According to HSE06, tetragonal Be2 O3 Zn1 in I-4m2, #119 has a net magnetization of 0.0 Bohr magnetons per atom. According to r2SCAN, tetragonal Bi1 Li3 Nd2 O12 Te2 in I41/acd, #142 (temperature: 300) has a c-axis κ_lat at 300 K from first-principles Boltzmann transport (r²SCAN) of 2.63 W/m·K. At the r2SCAN+U level, trigonal Mg2 Ni1 O3 in P-3m1, #164 (remark: the magnetic order is undecided) shows a maximum magnetic moment on an individual atom of 1.69 Bohr magnetons, a magnetization of 0.42 T and an energy by which FM order is favored over the best competing order of 0.0 meV per magnetic atom. According to r2SCAN, a monoclinic Co2 O6 Ti1(010) slab in P21/c, #14 has a vacuum work function of 7.2 eV. At the PBEsol level, orthorhombic Ba1 Cd1 S4 Si1 in Ama2, #40 shows a maximum longitudinal piezoelectric constant e33 of 0.21 C/m², a d33,max of 4.5 pC/N, a maximum longitudinal piezoelectric voltage coefficient of 57.7 mV m/N, a maximum shear-mode piezoelectric charge coefficient of 9.0 pC/N, a dh of 4.2 pC/N and a highest piezoelectric coupling k² for thickness-longitudinal vibration of 0.9 %. At the r2SCAN+rVV10 level, a monoclinic S1 Se8(101) slab in C2, #5 shows a surface energy per unit area of 0.2 J/m2. At the r2SCAN level, orthorhombic O4 Sb1 Sc1 in Pnc2, #30 shows a crystallographic density Dx of 5.50 g/cc, an energy relative to competing phases of 8 meV atom⁻¹ and a crystal binding energy relative to isolated atoms of 5.54 eV atom⁻¹. According to r2SCAN, orthorhombic Ag1 In1 Se4 Zn2 in Pmn21, #31 has a V/N of 25 Å^3/atom. According to Boltzmann equation in r2SCAN+U, orthorhombic O6 Pt2 Ti1 in Pnma, #62 has a κC/(κP + κC) at T = 300 K (r2SCAN+U phonon BTE) of 1.10 %, a κL,max/κL,min at 300 K from the r²SCAN+U phonon BTE of 2.49, a smallest principal value of the lattice thermal conductivity tensor at 300 K from the Boltzmann transport equation with r²SCAN+U of 15.44 W/m·K, an average frequency-normalised phonon broadening at 300 K from r2SCAN+U Boltzmann transport calculations of 0.74 % and a r2SCAN+U BTE lattice thermal conductivity κ_lat at 300 K, averaged over x, y and z of 24.10 W/m·K. According to r2SCAN, trigonal Mg3 N1 Sc2 in P-3m1, #164 has a shear modulus of elasticity of 26 GPa and a Young's modulus of 68 GPa. At the r2SCAN+DMFT at 600 K with a fixed double counting level, Na4Ca4Mn8Sn3Sb5 in P4mm (double counting: fixed, bands: r2scan, kelvin: 600) shows a relative change in resistivity for a tenfold reduction in the assumed scattering rate of 6 %, a DMFT power factor in the paramagnetic state at 600 K of 0.7 μW/(cm K²) and a paramagnetic DMFT electronic thermal conductivity at 600 K of 1.4 W/m·K. According to r2SCAN, orthorhombic VSi2 (vanadium disilicide) in F222, #22 (spin-orbit: if heavy) has a logarithmic average phonon frequency ω_log of 33.9 meV, a clean-limit London penetration depth (r2SCAN, with any spin-orbit correction) of 104 nm, a clean-limit coherence length (r2SCAN, with any SOC correction) of 1941 nm and a λep⟨(ħω)²⟩ in r²SCAN, including any correction for spin–orbit coupling of 454 meV². According to r2SCAN, a hexagonal Pb1 Rh3 Sn2(30-31) slab in P-62m, #189 has a vacuum work function of 4.4 eV. According to a learned potential, quasi-harmonic to first order, on a structure that the potential relaxed and DFT didn't, zircon-type tantalum borate has a direction-averaged linear CTE at 300 K (MLIP) of 2.7 10⁻⁶/K, an average coefficient of linear thermal expansion between 300 and 1000 K from a machine-learned interatomic potential of 4.1 10⁻⁶/K, an average Grüneisen parameter at 300 K from a machine-learning potential of 0.85, a MLIP-predicted isochoric thermal pressure coefficient at 300 K of 2.35 MPa/K, a linear thermal expansion coefficient along the a axis at 300 K from a machine-learning potential of 2.7 10⁻⁶/K and a linear thermal expansivity parallel to b at T = 300 K (machine-learned force field) of 2.7 10⁻⁶/K. At the r2SCAN+rVV10 level, In3Ga4AlSe12S8 in P2 shows a V/N of 24 Å^3/atom. According to r2SCAN, trigonal C1 Cd2 Hf1 N4 in P-3m1, #164 has a V/N of 14 Å^3/atom. At the r2SCAN level, YZrAl6 in P4/mmm shows an enthalpy of formation of -0.5 eV atom⁻¹. According to r2SCAN+rVV10, the (150) surface of Cu2Mg2Hg3CdGa2Te10 in C2 has a surface energy per unit area of 0.4 J/m2. At the HSE06 level, rhombohedral As3 Ba2 Ca2 F5 Zn3 in R-3m, #166 shows a birefringence at 193 nm from the HSE06 band structure of 0.283 and a refractive index n at 193 nm from the HSE06 band structure of 1.41. At the r2SCAN level, trigonal Al2 O4 Pt5 in P3m1, #156 shows a net magnetization of 0.0 Bohr magnetons per atom. At the r2SCAN+rVV10, without spin-orbit coupling, over all directions level, trigonal Se6 Si2 Sn1 Zr1 in P-31c, #163 shows an electron effective mass m* of 2.50 m₀. According to r2SCAN, a cubic ordered W0.5Mo0.5Tc(211) slab in Fm-3m, #225 has a vacuum work function of 4.3 eV. At the r2SCAN+U level, tetragonal CrNbO4 (chromium niobate) in I41md, #109 shows a crystallographic density Dx of 5.30 g/cc and an energy relative to competing phases of 8 meV atom⁻¹. According to Boltzmann equation in r2SCAN+U, orthorhombic KVO3 (potassium metavanadate) in Pbcm, #57 (temperature: 300) has an average frequency-normalised phonon broadening at 300 K from r2SCAN+U Boltzmann transport calculations of 9.67 %.